Calculated properties

formula; space group; experiment; theory; result
Si; Pm-3m; "Si (Fd-3m): shear modulus = 68.9 GPa; Si (phase not stated): Young's modulus = 160 GPa (polycrystal, microscale structure)"; PBEsol; "density of states within about 0.2 eV of the Fermi level 0.425 states/eV per atom; mean Fermi velocity 13.39 10⁵ m/s; shear modulus (Hill average) 25.82 GPa; Young's modulus (Hill average) 71.75 GPa; elastic constant C11 209.3 GPa; elastic constant C12 57.33 GPa"
Nb6AlSb; Pm-3; -; PBE; "lattice constant a 5.248 Å; density 8.115 g/cm³; mean distance to the nearest neighbour 2.657 Å"